r2SCAN+rVV10 predicts that BaRhBi2 [Cmcm] has a net magnetization of 0.00 μB per atom.
r²SCAN predicts that KCaF3 [Pm-3m] has a net magnetization of 0.00 μB per atom.
r²SCAN predicts that Ca1 Hf4 N6 [C2/m] has a net magnetization of 0.00 μB per atom.
r²SCAN gives Na1 Pd1 Sr2 [C2/m] a net magnetization of 0.00 μB per atom.
r²SCAN gives Mg1 P3 Pt7 Sr2 [I-4m2] a net magnetization of 0.00 μB per atom.
r²SCAN gives Mo6Co7 mu phase (remark: the magnetic order is undecided) a net magnetization of 0.89 μB per atom.
r2SCAN+rVV10 gives Cr2 O8 Pt1 [P-3] a net magnetization of 0.00 μB per atom.
r²SCAN predicts that epsilon-NiIn [P6/mmm] has a net magnetization of 0.00 μB per atom.